Calculated properties

## V_O near the orthorhombic Hf$_{0.5}$Zr$_{0.5}$O$_2$(100)/amorphous Al$_2$O$_3$ interface, 2.9 Å into the amorphous Al2O3 from interface 2, at a site bonded to 3 Al
TASK results
remark: one site in one model; shallow levels aren't counted; a lower structure may be missing
thermodynamically stable charge state at E$_F$ = E$_{VBM}$ of orthorhombic Hf$_{0.5}$Zr$_{0.5}$O$_2$: 2 e
stable charge state (E$_F$ at CBM of orthorhombic Hf$_{0.5}$Zr$_{0.5}$O$_2$): 0.00 e